Calculated properties

Crystal & Space group & Case & Functional & Remark & Result \\
\hline
SrMg2As2 & I4/mmm & - & HSE06+BSE & - & median energy of optical transitions 3.615 eV \\
MgPd2Cu & P4/mmm & - & PET-OMAD-S (machine-learned potential) & doubtful: it relaxed to a cell whose proportions differ from the given one's by over 8%; without LO-TO splitting & highest-frequency Γ mode without LO–TO splitting 296 cm-1 \\
Sr2Cu2In & Immm & - & HSE & - & DOS within ~0.2 eV of EF 0.381 states/eV per atom \\
HfSn2O6 & P-31m & constrained to the HfPt2O6 lattice & mBJ & - & calculated Eg^dir 5.342 eV \\
Zr2Se & P63/mmc & - & HSE & - & DOS within ~0.2 eV of EF 0.412 states/eV per atom \\
Mg2Cd4SeS3Te2 & P1 & - & r²SCAN & - & cell volume per atom 28 Å³ per atom \\
Mn3PdPt2Ni6 & C2/m & - & HSE & doubtful: the cell isn't fully relaxed & net spin moment 1.5 μB per atom \\
GaGeSb & P-3m1 & - & SevenNet-l3i5 (machine-learned potential) & - & isotropic shear modulus μ (Hill approximation) 16.11 GPa; E_VRH 42.77 GPa; C11 65.14 GPa; C12 32.10 GPa; C13 29.77 GPa; C33 59.20 GPa \\
Y3ScS4 & Pm-3m & - & HSE & - & DOS within ~0.4 eV of EF 0.381 states/eV per atom \\
ordered AlAs0.25Sb0.75 & Amm2 & - & DD-RSH-CAM & - & calculated Eg^dir 1.026 eV \\
Sr6SnSiNF & F-43m & - & r²SCAN & - & cell volume per atom 27 Å³ per atom \\
Ti2WNbRu4 & P4/mmm & - & r²SCAN & - & density 10.84 g/cm^3; mean nearest-neighbour (NN) spacing 2.680 Å; unit-cell edge length a 4.402 Å; unit-cell parameter c 6.141 Å; mean distance d_avg of the 8 nearest atoms from the W site 2.677 Å \\
ordered CsLiCdTe1.5Se0.5 & C2 & - & GGA-PBEsol & - & lowest Γ-point phonon frequency excluding acoustic modes (imaginary reported as negative) 40.46 cm-1; mean high-frequency relative permittivity 5.949; directionally averaged long-wavelength refractive index 2.439 \\
Ga3AsBi2 & I-4m2 & - & GGA-PBEsol & metallic, and in good metals electrons carry most of the heat; the lattice part leaves out scattering by electrons, so may be too high & lowest Γ-point phonon frequency excluding acoustic modes (imaginary reported as negative) 31.03 cm-1; mean phonon thermal conductivity κph at a temperature of 300 K 6.789 W m-1 K-1; in-plane (⊥ c) lattice thermal conductivity at room temperature 7.574 W m-1 K-1; κL along the c axis at room temperature 5.218 W m-1 K-1; lattice thermal conductivity (κxx + κyy + κzz)/3 at room temperature with one isotope per element 6.830 W m-1 K-1 \\
HfSnS4 & P3m1 & +1.5% biaxial strain in the (0001) plane & vdW-DF-C09 & - & energy difference ΔE with respect to the unstrained lattice 4.755 meV per atom; mean in-plane stress (negative in compression) 2.216 GPa \\
ScNi2Si2 & I4/mmm & - & SevenNet-0 (machine-learned potential) & - & cell volume per atom 14 Å³ per atom \\